{"compound": "CsCl-type CoZr", "method": "DFT (LDA)", "remark": "not the ground state", "magnetization M [μB per atom]": 0.00}
{"compound": "NbVTa2", "space_group": "Fm-3m", "method": "r2SCAN+SOC", "computed Eg [eV]": 0.00}
{"compound": "Cu2HgTiS4", "space_group": "I-42m", "method": "B1WC", "volume [Å3/atom]": 19.6}
{"compound": "Rb5HBr3F", "space_group": "Cm", "method": "WC", "computed Eg [eV]": 3.15}
{"compound": "ZrNbP", "space_group": "I4/mmm", "method": "DFT-PBEsol", "computed Eg [eV]": 0.00}
{"compound": "CdZn2PBr3", "space_group": "Pm", "method": "PET-OMAD-S+D3(BJ) (machine-learned potential)", "formation energy from the elements [eV atom⁻¹]": -0.69}
{"compound": "CSi13", "space_group": "R3m", "method": "PET-OMat-S (machine-learned potential)", "lowest optical phonon frequency at Γ (imaginary shown as negative) [cm-1]": 67.91}
{"compound": "BaPd4O8", "space_group": "R-3m", "method": "DFT-r2SCAN", "volume [Å3/atom]": 16.0}
{"compound": "CrTi2SiC4", "space_group": "P3m1", "method": "DFT-HSE06", "volume [Å3/atom]": 11.8}
{"compound": "W2IrPt", "space_group": "Pmm2", "method": "DFT-PBEsol", "remark": "without LO-TO splitting", "highest Γ-point phonon frequency [cm-1]": 192}
{"compound": "KAgF2", "space_group": "P6_3/mmc", "system": "+1.5% biaxial strain in the (11-20) plane", "method": "DFT-r2SCAN", "a [Å]": 3.543, "c-axis length [Å]": 12.41, "crystal density [g cm⁻³]": 4.636, "mean NN distance [Å]": 2.533, "distance from fluorine to the closest atom in its first coordination shell [Å]": 2.512, "maximum first-shell bond length around fluorine [Å]": 2.969}
{"compound": "BeCdSi2As4", "space_group": "I-4", "method": "PET-OMAD-S (machine-learned potential)", "elastic stiffness constant C44 [GPa]": 51.84, "VRH Poisson's ratio": 0.265, "longitudinal acoustic velocity (polycrystalline average) [km/s]": 5.145, "isotropic aggregate VS [km/s]": 2.910, "ΘD (elastic) [K]": 348.3}